DFT results

Calculations on the H-transfer step from adsorbed CHCHC(CC)CHCHCC to the Ru(0001) surface, CHCHC(CC)CHCHCC* → CCHC(CC)CHCHCC* + H* with optB88-vdW//rev-vdW-DF2 (remark: not checked against measurements) yield an energy of reaction with all species adsorbed separately of -0.29 eV.

With RPBE//rev-vdW-DF2, we obtain for the surface reaction between MoCl4* and AlH3* giving AlH3Cl* and MoCl3* on molybdenum (110) (remark: this method puts whole depositions too far uphill; a bond is so stretched that an adsorbate may be little more than its pieces) an energy of reaction with all species adsorbed separately of 0.26 eV.